polar orthorhombic (Pca21) ZrO₂ with Gd on 12.5% of the cation sites and Ta on 12.5% of the cation sites (zero stress, one Zr₂₄Gd₄Ta₄O₆₄ SQS supercell, coherent switching, oxygen moving across the cation planes, Pbcm pathway) was studied in r2SCAN+rVV10, where its mean anion displacement relative to the cations equals 0.710 Å and its average effective charge carried by an anion during switching equals -2.02 e. polar orthorhombic (Pca21) ZrO₂ ((111) film at +1% in-plane biaxial strain, single-domain switching via the tetragonal structure) was studied in r2SCAN+rVV10, where its mean anion displacement relative to the cations equals 0.556 Å and its average effective charge carried by an anion during switching equals -1.97 e.